Simulation summary

| Compound | System | Functional | Remark | Formation energy of the most stable site plus percolation barrier for migration, charge +1 [eV] |
|---|---|---|---|---|
| interstitial H in amorphous InGaZnO4 of low density (5.53 g/cm³) | 168-atom sample no. 5, Fermi level at the conduction band minimum, against ½H2 | DD-PBE0 | a learned potential made the glass; the activation energy is too high, to judge by measurements | 0.73 |